## orthorhombic Ba2BiAlSe5 (Cmc2_1)
r²SCAN+rVV10 and r²SCAN results
44 component of the elastic stiffness tensor in Voigt notation: 15.6 GPa
55 component of the elastic stiffness tensor in Voigt notation: 35.9 GPa
66 component of the elastic stiffness tensor in Voigt notation: 24.7 GPa

## orthorhombic ZnFeF4 (Cmmm)
r²SCAN+U results
formation energy from the elements: -2.6 eV atom⁻¹

## alpha-Ga4GeO8 (C2/m), at T = 600 K
DFT-r2SCAN results
Λ_median of heat-carrying phonons: 22 nm
median velocity of the phonons responsible for heat conduction: 3.6 km/s
median heat-carrier lifetime: 5.7 ps

## hexagonal tripotassium arsenide (K3As) (P6_3/mmc), free holes
r²SCAN+SOC results
remark: The undoped crystal's own electrons and holes change the coefficient by 10 μV/K or more up to 10¹⁹ per cm³ at 600 K and up to 10²⁰ at 900 K, and the second set's often at heavier doping and lower temperature too. Those values, of which some even have their sign reversed, hang on the gap, and on giving electrons and holes the same relaxation time. r2SCAN usually makes a gap too narrow. HSE06 gives these bands a gap of 0.71 eV; The holes are so heavy that they may hop rather than move in bands, which the calculation assumes
thermoelectric power at 900 K and a carrier density of 1e+18 cm⁻³: -236 μV K⁻¹
thermoelectric power at 900 K and a carrier density of 1e+19 cm⁻³: -228 μV K⁻¹
thermoelectric power at 900 K and a carrier density of 1e+20 cm⁻³: 296 μV K⁻¹
thermoelectric power at 900 K and a carrier density of 1e+21 cm⁻³: 276 μV K⁻¹